Calculated properties

formula & symmetry & system & theory & remark & result \\
\hline
ZnF2(110) slab with one more ZnF2 unit & - & reaction Zn* + 2 F* + 2 Si(CH3)3(OCH3)(g) → Zn(OCH3)2(g) + 2 SiF(CH3)3(g) at the added Zn atom (originally bonded to 5 F), periodic surface cell, 1.65 nm² in area & RPBE//r²SCAN+rVV10 & r2SCAN+rVV10 missed its lab check on which materials etch & energy of the overall reaction per atom removed 0.32 eV \\
m-zirconium(IV) oxide & - & barium-for-zirconium substitution (Ba_Zr), overall spin moment 1 μB when the defect charge is -1, 0 μB when it is -2 & DFT (r2SCAN) & one charge is never the lowest (negative U); the host also self-traps holes; such barriers missed their lab check, and real ones can be far lower & classical hole capture barrier at charge -2 from the configuration coordinate diagram 0.00 eV; Marcus barrier for hole capture in charge state -2 0.02 eV \\
gas-phase oxidative addition CuCp + HCl → CuHCpCl & - & - & PBE0-D3(BJ) on a saddle from the learned potential OrbMol-v2 & not checked against measurements; DFT didn't confirm this saddle & singlet TS electronic energy with respect to the isolated reactants -39.6 kJ mol⁻¹ \\
reaction Ni(CH2CHCH2)(Cp)* → Ni(cyclo[CCHCHCHCH])(CH2CHCH2)* + H* on Ni-terminated δ-Ni2Si(100) (axes b < a < c) precovered with 1.9 CH2CHCH2 per nm² & - & slab area 1.05 × 10⁻¹⁴ cm² per cell & harmonic transition-state theory on rev-vdW-DF2 & this method missed its lab check on clean surfaces' barriers; the layer rearranges into a higher form than its reference, and a lower one may exist; an adsorbate's ring lies on the surface, and has nearly left its metal; the barrier may be too high, as the path starts above the reactants' lowest state; may be too fast, as any rise to the separated fragments isn't counted & log10 of the forward rate constant in s⁻¹ at 200 °C 2.3; log10 of the forward rate constant in s⁻¹ at 300 °C 4.3; log10 of the forward rate constant in s⁻¹ at 400 °C 5.7 \\
bare GaN(10-10) & - & ordered monolayer of the phosphonic acid C7H9O3P (R-PO(OH)2 → RPO3H* + H*, R = benzyl, H* on a surface anion) & optB88-vdW on rev-vdW-DF2 geometries & this kind of calculation missed its lab check; at one density or more, protons moved, so the layer isn't quite the equation's product & most stable coverage by energy per molecule (among 2.43, 3.04 and 4.06) 2.43 molecules/nm² \\
rutile titanium(IV) oxide & P4_2/mnm & complex formed by an aluminum-for-titanium substitution and a fluorine-for-oxygen substitution (Al_Ti–F_O), charge +1, spin 1/2, about C1 symmetry, nucleus: Al with 5 O at 1.85 to 1.94 Å and 1 F at 1.92 Å, part of the defect, 1.94 Å from the atom with the most spin & PBEsol on HSE06 geometries & - & net unpaired spin inside the atomic Voronoi polyhedron -0.004 electrons \\
4H-carborundum & P6_3mc & complex formed by an oxygen-for-carbon substitution and a silicon-on-carbon antisite (O_C–Si_C), 4H polytype, 0 charge state, C site with 4 Si neighbors at 1.89 Å & DFT (r2SCAN) & such values missed their lab check; the frozen core may make Si's shifts 10 to 20% too large & initial-state chemical shift of the silicon 2p binding energy for one atom 3.2 Å from the centre of the defect, referenced to the perfect lattice 0.09 eV; initial-state chemical shift of the silicon 2p binding energy for one atom 3.7 Å from the centre of the defect, referenced to the perfect lattice -0.53 eV; initial-state chemical shift of the silicon 2p binding energy for one atom 4.2 Å from the centre of the defect, referenced to the perfect lattice 0.04 eV \\
fluorinated (-111) surface of monoclinic ZrO2 with 18.0 F atoms per nm² & - & reaction Zr* + THF(g) → Zr(THF)* at a top Zr atom (originally bonded to 6 F; already out on the surface, 6.4 Å from its lattice site), reconstructed surface, 1.33 nm² cell & RPBE//r²SCAN+rVV10 & not checked against measurements; includes a rearrangement of the surface; the surface has many rebuilt forms, and lower ones may exist; the surface is metastable, as it has a lower form & ΔE of ligand uptake -0.04 eV \\
cubic Ag (metallic silver) & Fm-3m & substitutional scandium impurity (Sc_Ag) & DFT (r2SCAN) & not checked against measurements & heat of solution of Sc from bulk scandium -0.53 eV \\
intermediate of the gas-phase ligand exchange Pt(CH3)3Cp + Zn(C2H5)2 → Pt(C2H5)(CH3)2Cp + Zn(C2H5)(CH3) & - & total spin 0, having both the existing and the new bonds & ωB97X-D3(BJ) & - & Pt-H MBO (additional reactant–reactant bond) 0.15; interatomic distance of the additional C···C contact between the reactants 4.22 angstrom; Mayer BO of the additional intermolecular C-C bond between the reactants 0.13; Hirshfeld charge of the first reactant fragment -0.15 e \\
CH3CH2OH adsorbed on Ru(0001) precovered with 1.9 chd per nm² & - & 1.59 nm² cell, chd: 1,3-cyclohexadiene & optB88-vdW//rev-vdW-DF2 & the same calculation in rev-vdW-DF2 missed its lab check on clean surfaces; the clean surface's cell may differ in width & weakening of adsorption relative to the clean surface (positive if weaker) 0.05 eV \\
the reaction cyclo[CH2CH2CHCHCH2CHCHCH]* → cyclo[CCHCH2CH2CHCHCH2CH]* + H* on Pt(111) & - & - & harmonic transition-state theory on r²SCAN+rVV10//rev-vdW-DF2 & the same calculation in rev-vdW-DF2 missed its lab check on barriers & log10 of the forward rate constant in s⁻¹ at 200 °C 8.1; log10 of the forward rate constant in s⁻¹ at 300 °C 9.0; log10 of the forward rate constant in s⁻¹ at 400 °C 9.7; log10 of the reverse rate coefficient in s⁻¹ per surface site at 300 °C, for unit coverages of the reacting species 6.9 \\